Simulation summary

At the PBEsol level, the (010) face of alumotantite (aluminum tantalate) (16.9 Å thin film) shows a conduction band minimum below the vacuum level of 3.79 eV. According to PBE0@PBE, a sheet of Sb2Se3 has a conduction band minimum below the vacuum level of 4.53 eV. Experiment gives SnO2 (P42/mnm) an electron affinity of 4.8 eV. At the HSE06 level, a (100)-oriented rutile tin dioxide surface (12.1 Å thin film) shows a conduction band minimum below the vacuum level of 6.42 eV. According to PBEsol, a (110)-oriented ordered CdS$_{0.5}$Se$_{0.5}$ surface in P4/mmm, No. 123 (5.5 Å thin film) has a conduction band minimum below the vacuum level of 4.63 eV. At the PBEsol+D3 level, a (100)-oriented CuBiSCl$_{2}$ surface in Cmcm, No. 63 (4.0 Å thin film) shows a conduction band minimum below the vacuum level of 4.56 eV. At the WC level, a (11-20)-oriented Ga$_{2}$AlNP$_{2}$ surface in P3m1, No. 156 (5.5 Å thin film) shows a conduction band minimum below the vacuum level of 4.68 eV. At the PBE level, a (11-20)-oriented ordered MgSe$_{0.25}$Te$_{0.75}$ surface in P3m1, No. 156 (4.5 Å thin film) shows a conduction band minimum below the vacuum level of 3.08 eV. At the PBE level, a (0001)-oriented Mg$_{2}$Pt$_{3}$O$_{8}$ surface in R-3m, No. 166 (14.5 Å thin film) shows a conduction band minimum below the vacuum level of 5.53 eV.